| formula | symmetry | system | theory | result |
|---|---|---|---|---|
| AgSb | #11 | - | DFT-r2SCAN | electronic DOS in a window of about ±0.4 eV centered on the Fermi energy 0.422 states/eV per atom |
| Hf2CrSi2 | #127 | - | optB86b-vdW | electronic DOS in a window of about ±0.4 eV centered on the Fermi energy 0.539 states/eV per atom |
| MgRh2Pt | #123 | Cd_Mg, sublattice concentration 1/8 | HSE12s | electronic DOS in a window of about ±0.4 eV centered on the Fermi energy 0.484 states/eV per atom |
| Nb3Te4 | #176 | Na_Nb, sublattice concentration 1/18 | DFT-HSE06 | electronic DOS in a window of about ±0.4 eV centered on the Fermi energy 0.208 states/eV per atom |
| LaPt2Zn2 | #139 | Ni_Zn, sublattice concentration 1/10 | DFT-PBEsol | electronic DOS in a window of about ±0.4 eV centered on the Fermi energy 0.488 states/eV per atom |
| Au8Cu4Bi | #12 | Ag_Au (14-fold site), sublattice concentration 1/16 | DFT (LDA) | electronic DOS in a window of about ±0.4 eV centered on the Fermi energy 0.348 states/eV per atom |
| Mg4RhPd2Ag | #166 | neutral Ag_Pd, 32-atom supercell | DFT-HSE06 | electronic DOS in a window of about ±0.4 eV centered on the Fermi energy 0.331 states/eV per atom |
| LuNiGa2 | #63 | - | optB88-vdW | electronic DOS in a window of about ±0.4 eV centered on the Fermi energy 0.402 states/eV per atom |
| VSnO2 | #166 | Pb_Sn, x_Pb = 25% | DFT-PBEsol | electronic DOS in a window of about ±0.4 eV centered on the Fermi energy 0.723 states/eV per atom; near-E_F spin polarization 85.01 %; net spin magnetization integrated over the cell 7.222 Bohr magnetons; maximum site-projected spin moment 1.495 Bohr magnetons |
| MgNi2O4 | Cmcm | Ge substituting for Ni, 1 in 12 | DFT-HSE06 | electronic DOS in a window of about ±0.4 eV centered on the Fermi energy 0.016 states/eV per atom; net spin magnetization integrated over the cell 12 Bohr magnetons; maximum site-projected spin moment 1.633 Bohr magnetons |
| titanium trialuminide | #139 | Nb_Al (site 3 of 5), x_Nb = 4.17% | DFT-PBEsol | electronic DOS in a window of about ±0.4 eV centered on the Fermi energy 0.441 states/eV per atom |
| GaBPSb | Cm | Si substituting for Sb (site 3 of 3), 1 in 6 | DFT-HSE06 | electronic DOS in a window of about ±0.4 eV centered on the Fermi energy 0.059 states/eV per atom |